Simulation summary

crystal & space group & functional & theoretical direct band gap [eV] \\
\hline
PbSc2I2 & R-3m & HSE06 & 1.04 \\